- amorphous InGaZnO4, O atom (bonded to 2 In, 1 Ga and 1 Zn; 3.44 Å from the defect) at an O vacancy holding one H (charge -1; as H on metal; the missing O was bonded to 3 In and 1 Ga; nearest metals Ga at 1.5 Å, Zn at 1.9 Å, Ga at 2.2 Å, Zn at 3.2 Å and Ga at 3.3 Å): r2SCAN (remark: such values missed their lab check; a learned potential made the glass; metals trap two of the electrons, and in HSE06 such forms are almost never as stable as charge +1) NQCC C_Q for ¹⁷O 2.02 MHz, ηQ 0.62